crystal; symmetry; system; theory; remark; result
tetragonal LiCaH; #129; (110) slab; r2SCAN meta-GGA; -; work function 2.94 eV
orthorhombic LaCoAl4; #51; -; r2SCAN meta-GGA; -; formation energy -0.50 eV/atom
tetragonal Al2GeTe; #122; (101) slab; r2SCAN meta-GGA; may be polar; surface energy 0.79 J/m2
monoclinic gold(III) phosphate (AuPO4); #15; -; r2SCAN meta-GGA; -; volume 14.2 Å³/atom